DFT results

Q: What does HSE give for cubic Mg1 Rh1 Ru1 Zr1 in No. 215 (remark: doubtful: it includes the strain energy of another functional's geometry)?
A: The energy relative to the F4̄3m ordering is 6.104 meV per atom.

Task: estimate the GGA-PBEsol result for HfPdAgAl in P42/mmc (remark: doubtful).
Answer: energy relative to the F4̄3m ordering 7.646 meV per atom

Q: What does LDA give for NaCaIrH6 in P4/nmm?
A: The energy relative to the F4̄3m ordering is 7.948 meV per atom.

Q: What does r²SCAN give for tetragonal Al1 Co1 Ni1 Ti1 in No. 93 (remark: doubtful: it includes the strain energy of another functional's geometry)?
A: The energy relative to the F4̄3m ordering is 147.2 meV per atom.

Q: What does HSE12s give for tetragonal Co1 Ga1 Ni1 Ta1 in No. 129 (remark: doubtful: it includes the strain energy of another functional's geometry)?
A: The energy relative to the F4̄3m ordering is -408.6 meV per atom.

Task: estimate the HSE03 result for tetragonal Co1 Fe1 Ga1 Ru1 in No. 129 (remark: doubtful: it includes the strain energy of another functional's geometry).
Answer: energy relative to the F4̄3m ordering -8.479 meV per atom

Q: What does r²SCAN give for ZrPdCuIn in P42/mmc (remark: doubtful)?
A: The energy relative to the F4̄3m ordering is 15.57 meV per atom.

Task: estimate the LDA result for tetragonal Ag1 In1 Ir1 Mg1 in No. 111 (remark: doubtful: it includes the strain energy of another functional's geometry).
Answer: energy relative to the F4̄3m ordering -5.064 meV per atom

Q: What does PET-OMat-S (machine-learned potential) give for VCoGe in P42/mmc?
A: The energy relative to the F4̄3m ordering is 270.0 meV per atom.

Q: What does r²SCAN-L give for VMnFeMg in P4/nmm (remark: doubtful: it includes the strain energy of another functional's geometry)?
A: The energy relative to the F4̄3m ordering is -60.28 meV per atom.

Task: estimate the HSE result for tetragonal Lu1 Na1 Rh1 Sb1 in No. 93 (remark: doubtful: it includes the strain energy of another functional's geometry).
Answer: energy relative to the F4̄3m ordering 177.7 meV per atom

Q: What does r²SCAN+D4 give for cubic As1 Au1 Zn1 in No. 215 (remark: doubtful: it includes the strain energy of another functional's geometry)?
A: The energy relative to the F4̄3m ordering is 61.33 meV per atom.

Task: estimate the RPA@r²SCAN result for MgTaRuCu in P42/mmc.
Answer: energy relative to the F4̄3m ordering 4.251 meV per atom

Q: What does GGA-PBEsol give for tetragonal Hf1 Na1 Nb1 O6 Sr1 in No. 129?
A: The energy relative to the F4̄3m ordering is 20.29 meV per atom.

Q: What does LDA give for Sc6AlGaO in P4/nmm (remark: doubtful: it includes the strain energy of another functional's geometry)?
A: The energy relative to the F4̄3m ordering is -0.126 meV per atom.

Task: estimate the PET-OMat-S (machine-learned potential) result for tetragonal Al1 Cu1 Ir1 Zr1 in No. 129.
Answer: energy relative to the F4̄3m ordering 44.02 meV per atom